Simulation summary

| Crystal | Space group | System | Theory | Remark | Result |
|---|---|---|---|---|---|
| FePd3Ag | Cmcm, No. 63 | - | HISS | doubtful: it relaxed to a cell whose proportions differ from the given one's by over 8% | average DOS within approximately ±0.2 eV of the Fermi level 0.222 states/eV per atom; spin polarization near EF -4.62 %; largest local magnetic moment (spin contribution) 3.716 μB |
| TiSe2 | P63mc, No. 186 | (0001) plane strained biaxially by -3%, remaining dimensions unchanged | rev-vdW-DF2 | - | average DOS within approximately ±0.2 eV of the Fermi level 0.359 states/eV per atom; elastic strain energy 17.32 meV per atom; mean in-plane stress (negative in compression) -4.437 GPa |
| HgIn7 | Fm-3m | - | HSE12s | - | average DOS within approximately ±0.2 eV of the Fermi level 0.450 states/eV per atom |
| Na5CuN2 | I4/mmm, No. 139 | +1% uniaxial deformation along [001] | revTPSS | - | average DOS within approximately ±0.2 eV of the Fermi level 0.433 states/eV per atom |